First-principles data

r2SCAN+U run on Mg3VO4 (space group Cmmm), (010) surface, ending in Mg2O2 over MgVO2 and, on the other side, ending in MgVO2 over Mg2O2 finished: mean E_surf = 1.15 J/m², empty surface state depth below EC = 1.44 eV, isotropic part of the mean tensile surface stress = 3.1 N/m
r²SCAN run on Ti3NiAl2O (space group Fd-3m), (100) surface, ending in half a plane of Ti over Ti finished: mean E_surf = 2.41 J/m², isotropic part of the mean tensile surface stress = 0.5 N/m
r²SCAN run on InZr6Sc (space group P4/mmm, tetragonal), (1 0 1)-oriented surface, terminated by a half-occupied layer of Zr over ZrIn and, on the other side, terminated by a half-occupied layer of Zr over ScZr finished: mean E_surf = 1.79 J/m², isotropic part of the mean tensile surface stress = 1.5 N/m
r²SCAN run on quartz-type boron arsenate (space group P3121, trigonal), (10-11)-oriented surface, terminated by a half-occupied layer of B over BO finished: mean E_surf = 0.93 J/m², energy of occupied surface states above the valence band maximum = 1.39 eV, empty surface state depth below EC = 0.26 eV, isotropic part of the mean tensile surface stress = 0.1 N/m